Simulation summary

According to LAK, orthorhombic RbNa2Bi (Pmmn) has a computed electronic band gap from the Lebeda–Aschebrock–Kümmel (LAK) meta-GGA of 0.14 eV.